Computed values

At the DFT (r2SCAN) level, Cd2SeTe in P3m1 shows a computed lowest direct bandgap of 0.665 eV.

At the DFT (PBE) level, the (001) rock-salt CaO surface in Fm-3m (film thickness 4.8 Å) shows an average nearest-neighbor distance of 2.319 angstrom, a vertical distance between the film's topmost and bottommost nuclei of 2.349 angstrom and a minimum interatomic distance of 2.319 angstrom.

According to DFT (PBEsol), the (010) GeSi<sub>3</sub> surface in Imm2 (6.4-Å-thick slab passivated with hydrogen) has a computed lowest direct bandgap of 1.002 eV.

According to DFT (LDA), the (100) face of indium gallium telluride (In<sub>3</sub>GaTe<sub>4</sub>) in I-42m (film thickness 4.1 Å) has an average nearest-neighbor distance of 2.840 angstrom, a vertical distance between the film's topmost and bottommost nuclei of 2.902 angstrom and a minimum interatomic distance of 2.638 angstrom.

According to PBE0@PBE, the (100) face of calcium strontium oxide (CaSrO<sub>4</sub>) in I422 (film thickness 12.1 Å) has a computed lowest direct bandgap of 4.741 eV.

According to DFT (LDA), GeTi<sub>2</sub>VO<sub>8</sub> in Cmm2 has a maximum spin magnetic moment on a single atom of 0.952 μB.

According to PBE+D3(BJ), a two-dimensional (2D) nanosheet of tin fluoride (SnF<sub>4</sub>) in I4/mmm (2L) has a valence band maximum below the vacuum level of 10.65 eV.

According to DFT (PBE), the (11-20) AlNaSSe surface in R3m (film thickness 12.6 Å) has an E<sub>vac</sub> − E<sub>CBM</sub> of 2.85 eV.